crystal & case & theory & remark & result \\
\hline
amorphous oxide with a metal composition of In:Ga:Zn = 1:2:1 & O atom (bonded to 1 In, 2 Ga and 1 Zn; to 1 In and 2 Ga without the defect; 3.80 Å from the defect) at an O vacancy holding two H (charge +2; as one H on metal and a hydroxyl; the missing O was bonded to 1 In, 2 Ga and 1 Zn; nearest metals Zn at 1.8 Å, In at 2.0 Å, Ga at 2.4 Å, Ga at 2.8 Å and Ga at 3.2 Å) & r2SCAN meta-GGA & not checked against measurements; a learned potential made the glass; includes a lasting rearrangement of the glass; without the cell's charged background, about 0.2 eV higher per unit of positive charge; with the core hole its sign may differ & initial-state O 1s binding energy relative to the average for oxygen in the defect-free film 0.01 eV; initial-state chemical shift of the O 1s XPS binding energy from the same atom's defect-free value -0.16 eV \\
reaction NiCp(NO)* → Ni(Cp)* + NO* on Ni-terminated δ-Ni2Si(100) (axes b < a < c) & - & r2SCAN+rVV10//rev-vdW-DF2 & this method puts whole depositions too far uphill & ΔE$_{rxn}$ (species adsorbed separately) -0.01 eV \\
gas-phase ion-pair formation e⁻ + Si(OH)3(OEt) → Si(OH)3⁻ + OEt⁺ (rearranged) + e⁻ & - & ωB97M-V//ωB97X-D3(BJ) & not checked against measurements & 0 K thermochemical limit for the reaction 10.14 eV \\
HCHO on the Si-terminated (111) surface of NiSi$_2$ & - & optB88-vdW//rev-vdW-DF2 & the same calculation in rev-vdW-DF2 missed its lab check & ΔE$_{ads}$ (negative for stable adsorption) -1.53 eV; formation energy w.r.t. CH$_4$(g) + H$_2$O(g) + H$_2$(g) 0.74 eV \\